{"formula": "ScTiRuRh", "sg": "P4mm", "xc": "r2SCAN meta-GGA", "resistivity times mean free path along worst axis [×10⁻¹⁶ Ω m²]": 34.5}
{"formula": "PtAuSb", "sg": "No. 12", "xc": "r2SCAN meta-GGA", "calculated band gap with spin-orbit coupling [eV]": 0.00}